Calculated properties

At the HSE06, on the structure from r2SCAN, of the electrons alone, at long wavelengths level, chalcopyrite CdSnP₂ (space group I-42d) shows a birefringence Δn calculated with HSE06 of 0.039 and an index of refraction calculated with HSE06 of 3.120. In experiments on it, the refractive index is 3.1 (chalcopyrite, at 1600 nm).
At the HSE06, on the structure from r2SCAN+rVV10, of the electrons alone, at long wavelengths level, Ge4SeS3 (space group P-1) shows a birefringence Δn calculated with HSE06 of 0.130 and an index of refraction calculated with HSE06 of 3.282.
At the HSE06, on the structure from r2SCAN+rVV10, of the electrons alone, at long wavelengths level, InSbS (space group C2/m) shows a birefringence Δn calculated with HSE06 of 0.515 and an index of refraction calculated with HSE06 of 2.826.
At the HSE06, on the structure from r2SCAN+rVV10, of the electrons alone, at long wavelengths level, NaAlTe₂ (sodium aluminum telluride) (space group I4/mcm) shows a birefringence Δn calculated with HSE06 of 0.283 and an index of refraction calculated with HSE06 of 2.579.
According to HSE06, on the structure from r2SCAN, of the electrons alone, at long wavelengths, ScGaO3 (space group C2/m) has a birefringence Δn calculated with HSE06 of 0.078 and an index of refraction calculated with HSE06 of 1.898.
According to HSE06, on the structure from r2SCAN+rVV10, of the electrons alone, at long wavelengths, ScInSe3 (space group Cmc21) has a birefringence Δn calculated with HSE06 of 0.520 and an index of refraction calculated with HSE06 of 2.744.
According to HSE06, on the structure from r2SCAN, of the electrons alone, at long wavelengths, zircon-type NbBO₄ has a birefringence Δn calculated with HSE06 of 0.005 and an index of refraction calculated with HSE06 of 2.246.
At the HSE06, on the structure from r2SCAN+rVV10, of the electrons alone, at long wavelengths level, CaTi₂O₅ (calcium titanium oxide) (space group Pmmn) shows a birefringence Δn calculated with HSE06 of 0.043 and an index of refraction calculated with HSE06 of 1.944.
According to HSE06, on the structure from r2SCAN, of the electrons alone, at long wavelengths, CdAl₄As₄S (space group R3m) has a birefringence Δn calculated with HSE06 of 0.003 and an index of refraction calculated with HSE06 of 2.747.
According to HSE06, on the structure from r2SCAN, of the electrons alone, at long wavelengths, wolframite InTaO₄ (space group P2/c) has a birefringence Δn calculated with HSE06 of 0.074 and an index of refraction calculated with HSE06 of 2.062.
According to HSE06, on the structure from r2SCAN, of the electrons alone, at long wavelengths, BaNd2ZnO5 (space group I4/mcm) has a birefringence Δn calculated with HSE06 of 0.018 and an index of refraction calculated with HSE06 of 2.040.
According to HSE06, on the structure from r2SCAN, of the electrons alone, at long wavelengths, SnSb₄O₁₂ (space group Pbcn) has a birefringence Δn calculated with HSE06 of 0.084 and an index of refraction calculated with HSE06 of 1.785.